With DFT (r2SCAN), we obtain for VSn2 in I4/mcm a formation energy of 0.00 eV per atom.
With DFT (LDA), we obtain for Rb2In2As2O in C2/m a formation energy of -0.90 eV per atom.
With PBEsol+D3, we obtain for Ga₂Au₂Sn in P3m1 (remark: doubtful: it includes the strain energy of another functional's geometry) a formation energy of -0.06 eV per atom.
Calculations on BaAuZn₂Ga in I4mm with MACE-MPA-0 (machine-learned potential) yield a formation energy of -0.42 eV per atom.
With DFT (LDA), we obtain for IrGa₂ in C2/m (remark: doubtful: it includes the strain energy of another functional's geometry) a formation energy of -0.39 eV per atom.
Calculations on NpH₃ in P3̄m1 with GAM (remark: doubtful: it includes the strain energy of another functional's geometry) yield a formation energy of -0.38 eV per atom.
With rev-vdW-DF2, we obtain for Zr₂SSe₃ in P1̄ a formation energy of -1.44 eV per atom.
Calculations on GeCO₄ in I4̄ with RPA@r²SCAN yield a formation energy of -1.40 eV per atom.
With DFT (r2SCAN), we obtain for Sn3Si3C8 in R3m a formation energy of 0.67 eV per atom.
Calculations on HfSiC₂ in Pmm2 with optB88-vdW (remark: doubtful: it includes the strain energy of another functional's geometry) yield a formation energy of 0.38 eV per atom.
With DFT-PBEsol, we obtain for AgAlSe2O8 in C2/m a formation energy of -1.10 eV per atom.
Calculations on CaMoF6 in Fm-3m with DFT (LDA) (remark: doubtful: it includes the strain energy of another functional's geometry) yield a formation energy of -3.16 eV per atom.
With rSCAN, we obtain for GaAl₂Bi₃ in P3m1 a formation energy of 0.00 eV per atom.
With DFT-PBEsol, we obtain for UCuGa in P6₃/mmc a formation energy of -0.06 eV per atom.
Calculations on CoPtAgAl₃ in I4/mmm with PET-OMat-S (machine-learned potential) yield a formation energy of -0.52 eV per atom.
With SOGGA, we obtain for Sn₈Pb in I4/mmm a formation energy of -0.07 eV per atom.